* PbSnBi2 (space group P-6m2, No. 187): LDA density 8.200 g/cm³, mean distance to the nearest neighbour 3.049 Å, lattice constant a 5.281 Å, lattice constant c 6.237 Å, mean distance from the Bi site to its 5 nearest neighbours 3.077 Å
* AgCu2Sn (space group P4/mmm): PBE density 9.030 g/cm³, mean distance to the nearest neighbour 2.789 Å, lattice constant a 4.228 Å, lattice constant c 3.638 Å, mean distance from the Sn site to its 12 nearest neighbours 2.856 Å
* Ta2W2S5Se3 (space group Pm, No. 6): PBE+D3(BJ) density 8.186 g/cm³, mean distance to the nearest neighbour 2.455 Å, lattice constant a 5.688 Å, lattice constant b 3.278 Å, lattice constant c 12.26 Å, β of the conventional cell 90.17 °
* SiCO4 (space group P4/nbm): PBE density 4.138 g/cm³, mean distance to the nearest neighbour 1.525 Å, lattice constant a 4.640 Å, lattice constant c 3.880 Å, mean distance from the Si site to its 8 nearest neighbours 2.004 Å
* Ga5AlSb6 (space group Cm): PBE density 5.091 g/cm³, mean distance to the nearest neighbour 2.688 Å, lattice constant a 16.32 Å, lattice constant b 4.387 Å, lattice constant c 10.48 Å, β of the conventional cell 105.9 °
* NaAgI2O6 (space group Pc, No. 7): PBEsol density 4.833 g/cm³, mean distance to the nearest neighbour 1.915 Å, lattice constant a 5.395 Å, lattice constant b 10.15 Å, lattice constant c 7.893 Å, β of the conventional cell 130.1 °
* In5Al3N8 (space group Cmm2): PBEsol density 5.936 g/cm³, mean distance to the nearest neighbour 2.015 Å, lattice constant a 6.717 Å, lattice constant b 6.724 Å, lattice constant c 9.502 Å, mean distance from the Al site to its 4 nearest neighbours 1.929 Å
* InGa2Al2Sb5 (space group R3m): PBEsol density 5.067 g/cm³, mean distance to the nearest neighbour 2.671 Å, lattice constant a 4.395 Å, lattice constant c 53.89 Å, mean distance from the Sb site to its 4 nearest neighbours 2.693 Å